AlMoTi in P3m1, #156 | PET-OMat-S (machine-learned potential) | E_f: 0.0 eV/atom
Ta2LuY5O14 in C2/m, #12 | SevenNet-l3i5 (machine-learned potential) (remark: without LO-TO splitting) | highest optical phonon frequency at Γ: 902 cm⁻¹
Ga5CuSe8 in F-43m, #216, at the lattice parameters of CuAl5Se8 | TPSS | DOS within ~0.4 eV of E_F: 0.220 states/eV per atom
Pb2SnHfO6 in R3m | DFT-PBE | orientationally averaged effective hole mass (harmonic average): 1.810 m_0
SnPt2YP in P4/nmm, #129 | SevenNet-0 (machine-learned potential) | E_f: -0.8 eV/atom
PdPtSe2S2 in P-1, #2, under uniaxial strain of -3% in the [001] direction, other dimensions fixed | r2SCAN+rVV10 | calculated minimum vertical band gap: 0.707 eV
FeMn2B2O6 in Pnnm, #58 | PBE+U | E_f: -2.3 eV/atom
InSbSeTe2, free-standing 2D crystal | HSE06@PBE (remark: doubtful) | E_vac − E_VBM: 5.8 eV